DFT results

At the HSE06 level, Pb5SnZnSe7 [R3m] shows a calculated band gap of 0.59 eV.
At the r²SCAN level, Ru2Ir9Co [P4/mmm] (+1.2% isotropic strain within the (001) plane) (remark: doubtful) shows a magnetic moment of 0.19 μB/atom.
According to HSE06, ScAgCu2F8 [I-4] (+1.2% isotropic strain within the (001) plane) has a largest spin moment on one atom of 0.849 μB, an energy relative to the unstrained cell of 1.596 meV/atom and a mean in-plane stress, positive in tension of 1.691 GPa.
According to PBEsol, Sc3Au2Zn2Sn2 [Cm] has an elastic Debye temperature of 281.0 K.
According to r²SCAN, GeSnC [Fdd2] has a lattice constant a of 5.099 Å, a lattice constant b of 5.101 Å, a lattice constant c of 17.05 Å, a density of 6.091 g/cm³ and a mean distance to the nearest neighbour of 2.119 Å.
At the SevenNet-0 (machine-learned potential) level, FeCoIn [I4mm] (remark: doubtful: it relaxed to a cell whose proportions differ from the given one's by over 8%) shows a lowest optical phonon at the zone centre (negative if imaginary) of 115.6 cm⁻¹.
According to revTPSS, Rb2AgRuF6 [Fm-3m] has a magnetic moment of 0.10 μB/atom.
According to mTASK, CeHI2 [R3m] has a magnetic moment of 0.25 μB/atom.